ZnHg2SeTe2 (space group Imm2) / PBEsol / cell length a 4.385 Å / b lattice parameter 4.419 Å / c 18.71 Å / density 7.334 g cm⁻³ / average nearest-neighbor distance 2.655 Å